DFT results

Task: estimate the r2SCAN result for Ti2AgC (space group #166).
Answer: imaginary part of the interband dielectric function at 3 eV 9.6 and imaginary part of the interband dielectric function at 5 eV 9.1

Task: estimate the r2SCAN result for CaIn6Sn5 (space group #71).
Answer: imaginary part of the interband dielectric function at 3 eV 8.1 and imaginary part of the interband dielectric function at 5 eV 1.8

Task: estimate the r2SCAN result for Pd6CuZn2 (space group #69).
Answer: imaginary part of the interband dielectric function at 3 eV 9.5 and imaginary part of the interband dielectric function at 5 eV 5.8

Task: estimate the r2SCAN result for AuCu3-type YbPd3.
Answer: imaginary part of the interband dielectric function at 0.5 eV 18, imaginary part of the interband dielectric function at 0.75 eV 14, imaginary part of the interband dielectric function at 1 eV 13, imaginary part of the interband dielectric function at 1.25 eV 25, imaginary part of the interband dielectric function at 1.5 eV 16 and imaginary part of the interband dielectric function at 2 eV 10

Q: What does r2SCAN give for PrZn3 (space group Pnma)?
A: The imaginary part of the interband dielectric function at 3 eV is 16 and the imaginary part of the interband dielectric function at 5 eV is 6.7.

Q: What does r2SCAN give for Ti6NiC4 (space group Cmcm)?
A: The imaginary part of the interband dielectric function at 3 eV is 16 and the imaginary part of the interband dielectric function at 5 eV is 10.

Task: estimate the r2SCAN result for Cu15ZnAl4 (space group #123).
Answer: imaginary part of the interband dielectric function at 3 eV 12 and imaginary part of the interband dielectric function at 5 eV 6.5

Q: What does r2SCAN give for MgIr2Si (space group #123)?
A: The imaginary part of the interband dielectric function at 0.5 eV is 41, the imaginary part of the interband dielectric function at 0.75 eV is 27, the imaginary part of the interband dielectric function at 1 eV is 20, the imaginary part of the interband dielectric function at 1.25 eV is 15, the imaginary part of the interband dielectric function at 1.5 eV is 12 and the imaginary part of the interband dielectric function at 2 eV is 11.